According to GGA-PBEsol, Cu2CdGeS2Te2 (Ama2) has a DOS within ~0.4 eV of EF of 0.161 states/eV per atom. According to vdW-DF-C09, CoCr2Se4 (C2/m) (+1.5% biaxial strain in the (001) plane) has a net spin moment of 1.00 μ_B/atom. At the WC level, Sc5MnPd4 (P4/mmm) (spins ferromagnetic) shows a calculated energy band gap of 0.00 eV. At the r²SCAN level, In4GeTe3 (I4/mmm) shows a volume of 28.4 Å³/atom. According to r²SCAN, Zr4N2SbS (P-6m2) has a density of 7.000 g/cm³, a ⟨dNN⟩ of 2.429 angstrom, an a-axis lattice constant of 3.447 angstrom, a length of lattice vector c of 12.61 angstrom and a ⟨dNN⟩ (N site, 6-fold coordination) of 2.299 angstrom. According to r²SCAN, μ-Ta7Ni6 has a calculated energy band gap of 0.00 eV. According to MACE-MPA-0 (machine-learned potential), CoPtCu5 (R3m) has a formation energy from the elements of 0.03 eV per atom. At the GGA-PBEsol level, V3MnGa2C2 (P-6m2) shows a calculated energy band gap of 0.00 eV.